phenakite-type lithium molybdate by r²SCAN (remark: of the electrons alone, at long wavelengths) => Δn 0.00329
lithium metagermanate [Cmc2₁] by r²SCAN (remark: of the electrons alone, at long wavelengths) => Δn 0.0353
γ-CuI [F-43m], on the r2SCAN+rVV10 structure by r2SCAN+rVV10 with independent particles and G0W0's gap, at 589 nm => Δn 0.000
orthorhombic perovskite neodymium scandate by r²SCAN (remark: of the electrons alone, at long wavelengths) => Δn 0.0545